DFT results

With r2SCAN+rVV10, we obtain for the reaction O-H* + MoOCl4 → O-MoOCl3* + HCl at a full inhibitor layer of trimethoxy(propyl)silane (bound by Si(nPr)(OMe)3 + H* → SiC5H13O2* + CH4O; 2.8 per nm²) on amorphous SiO2 with 4.1 OH per nm² (1.45 nm² cell) (remark: one patch of a glass that a learned potential made; the slab has a lower form) an atoms-in-molecules (AIM) charge of the reacting O atom at the transition state of -1.40 e, an atoms-in-molecules (AIM) charge of the reacting H atom at the transition state of 0.46 e, an atoms-in-molecules (AIM) charge of the reacting Mo atom at the transition state of 2.46 e and an atoms-in-molecules (AIM) charge of the reacting Cl atom at the transition state of -0.35 e.